Computed values

Crystal & Symmetry & System & Theory & Result \\
\hline
Ir₃RbCs₂S₆ & Cm, no. 8 & - & HSE06 & maximum zone-centre vibrational frequency of the computational cell 373.0 cm^-1; excess enthalpy over a mechanical mixture of R3m CsIrS₂ and R3m RbIrS₂ 3.061 meV atom⁻¹ \\
ordered In₀.₇₅Ga₀.₂₅As₀.₅P₀.₅ & Pmm2, no. 25 & - & HSE06 & maximum zone-centre vibrational frequency of the computational cell 338.3 cm^-1; excess enthalpy over a mechanical mixture of Pmm2 In₃GaP₄ and Pmm2 In₃GaAs₄ 5.338 meV atom⁻¹ \\
TlNaSSe & I2₁2₁2₁, no. 24 & - & r²SCAN & maximum zone-centre vibrational frequency of the computational cell 272.6 cm^-1 \\
SnCuAuPd & P-1, no. 2 & - & PET-MAD-S 1.6 (machine-learned potential) & maximum zone-centre vibrational frequency of the computational cell 183.0 cm^-1 \\
α-tungstia & P4/nmm, no. 129 & biaxial ε_∥ = -1.2%, (100) plane & PBEsol & maximum zone-centre vibrational frequency of the computational cell 1043 cm^-1; strain energy E_s 3.225 meV atom⁻¹; average of the two in-plane principal stresses (tension taken as positive) -3.171 GPa \\
Ga₆As₅N & P31m, no. 157 & - & r²SCAN & maximum zone-centre vibrational frequency of the computational cell 535.8 cm^-1; excess enthalpy over a mechanical mixture of P63mc GaN and P63mc GaAs 91.52 meV atom⁻¹ \\
Ga2TeS & C2/m & - & HSE06+D3 & maximum zone-centre vibrational frequency of the computational cell 337.2 cm^-1 \\
InBrCl₂ & P1, no. 1 & - & rVV10 & maximum zone-centre vibrational frequency of the computational cell 257.7 cm^-1; excess enthalpy over a mechanical mixture of C2/m InCl₃ and C2/m InBr₃ 2.282 meV atom⁻¹ \\
CoAuAg₂O₄ & Pm, no. 6 & - & PBEsol & maximum zone-centre vibrational frequency of the computational cell 592.0 cm^-1; maximum local spin moment 1.410 μ_B \\
1T-TiS2 & P-3m1 & - & r2SCAN+D3(BJ) & maximum zone-centre vibrational frequency of the computational cell 380.1 cm^-1 \\
GaIn₂As₂Sb & P1, no. 1 & - & r²SCAN & maximum zone-centre vibrational frequency of the computational cell 244.7 cm^-1 \\
ordered SrMo₀.₅W₀.₅O₃ & P-1, no. 2 & - & PET-MAD-S 1.6 (machine-learned potential) & maximum zone-centre vibrational frequency of the computational cell 702.6 cm^-1 \\
ordered LiGaSe₁.₅S₀.₅ & C2, no. 5 & - & HSE06 & maximum zone-centre vibrational frequency of the computational cell 359.6 cm^-1; excess enthalpy over a mechanical mixture of I-42d LiGaS₂ and I-42d LiGaSe₂ 3.224 meV atom⁻¹ \\
Fr2PIBr4 & I4mm & - & HSE06 & maximum zone-centre vibrational frequency of the computational cell 344.3 cm^-1; excess enthalpy over a mechanical mixture of I4mm Fr₂PBr₅ and I4mm Fr₂PI₅ 8.188 meV atom⁻¹ \\
GaCu₂Sr & C2/m, no. 12 & - & r²SCAN & maximum zone-centre vibrational frequency of the computational cell 228.8 cm^-1 \\
CoNi₂Cu & P4/mmm, no. 123 & - & PET-OMat-S (machine-learned potential) & maximum zone-centre vibrational frequency of the computational cell 288.1 cm^-1 \\
ordered LuBr₀.₅Cl₀.₅I₂ & Pm, no. 6 & - & r2SCAN+D3(BJ) & maximum zone-centre vibrational frequency of the computational cell 220.5 cm^-1; excess enthalpy over a mechanical mixture of P21/m LuBrI₂ and P21/m LuClI₂ 3.474 meV atom⁻¹ \\
BiScO₃ (bismuth scandium oxide) & R3c, no. 161 & - & PBEsol & maximum zone-centre vibrational frequency of the computational cell 650.2 cm^-1 \\
Sc₄GeO₈ & C2/m, no. 12 & - & r²SCAN & maximum zone-centre vibrational frequency of the computational cell 717.9 cm^-1 \\
AuCaP & Cmcm, no. 63 & - & r²SCAN & maximum zone-centre vibrational frequency of the computational cell 326.3 cm^-1 \\
cubic zirconium(IV) oxide & Fm-3m, no. 225 & - & rigid-ion Morse (force field) & maximum zone-centre vibrational frequency of the computational cell 913.3 cm^-1 \\
RbAuF₄ (rubidium tetrafluoroaurate(III)) & Immm, no. 71 & - & r2SCAN+D3(BJ)-ATM & maximum zone-centre vibrational frequency of the computational cell 593.0 cm^-1 \\
CsZnAs & Cmcm & - & r²SCAN & maximum zone-centre vibrational frequency of the computational cell 229.4 cm^-1 \\
Bi₂Na₃SbTe₆ & C2/m, no. 12 & - & r²SCAN & maximum zone-centre vibrational frequency of the computational cell 150.6 cm^-1; excess enthalpy over a mechanical mixture of R-3m NaBiTe₂ and R-3m NaSbTe₂ 0.755 meV atom⁻¹ \\